DFT results

Formula & Symmetry & System & Theory & Remark & m_e* [m_0] \\
\hline
Ta2O5 & Pmmn & -0.5% biaxial strain in the (100) plane & PBE & - & 0.47 \\
GaAl2N3 & Cm, No. 8 & +1% (001) biaxial strain, out-of-plane dimension fixed & PBE & - & 0.25 \\
Ga3SeS2 & C2/m, No. 12 & +1.6% (010) biaxial strain, out-of-plane dimension fixed & r2SCAN+rVV10 & - & 0.19 \\
Cd3SeTe2 & Cm, No. 8 & uniaxially strained by -0.5% along [001] & PBEsol & doubtful: the differences between the cells may be largely numerical noise or rounding & 0.05 \\
ZrSiC2 & P3m1 & - & LDA & doubtful & 0.73 \\
Al2Se3 & R3 & +1.5% biaxial strain in the (0001) plane & PBEsol & - & 0.17 \\
Na2HgI4 & I-4, No. 82 & ε_biax = +1% in the (001) plane & r2SCAN & - & 0.55 \\
ordered Mg0.375Cd0.5Hg0.125Te & Pm, No. 6 & - & GLLB-SC & - & 0.13 \\
calcium chloride & - & sheet, uniaxial strain ε_yy = -1.5%, y in-plane and ⊥ shortest lattice vector & LDA & doubtful & 0.90 \\
Pb2HfGeN4 & Cm, No. 8 & uniaxially strained by +2% along [100] & PBE & - & 0.53 \\
Cs2CdSnBr5Cl & Amm2, No. 38 & - & PBEsol & - & 0.28 \\
InSbSe2Te & R3m, No. 160 & - & LAK & doubtful & 0.24 \\